At the r2SCAN level, Pd4B [C2/c, #15] shows a V/N of 13.6 Å3/atom.